{"formula": "Ag2AuSn", "sg": "P3m1", "xc": "PET-OMat-S (machine-learned potential)", "heat of formation [eV per atom]": 0.04}
{"formula": "CuInC2O6", "sg": "R-3", "xc": "SevenNet-l3i5 (machine-learned potential)", "lowest optical phonon frequency at Γ (imaginary shown as negative) [cm-1]": 71.92}